DFT results

Compound  Symmetry  Method  Remark  Result
Co3Bi  P21/c  r2SCAN+rVV10  -  site magnetic moment (max.) 1.95 μ_B; abs(P(E_F)) 49 %
Li₄O₃  R3m  r2SCAN  the magnetic order is undecided  site magnetic moment (max.) 0.33 μ_B; magnetization 0.04 T; abs(P(E_F)) 98 %; energy gain of the FM state over the most stable alternative spin configuration 0.0 meV per magnetic atom
NaMoO2  C2/m  HSE06  -  site magnetic moment (max.) 0.98 μ_B; magnetization 0.00 T
LiMnOs₃  C2/m  r2SCAN  -  site magnetic moment (max.) 3.69 μ_B; energy gain of the FM state over the most stable alternative spin configuration -207 meV per magnetic atom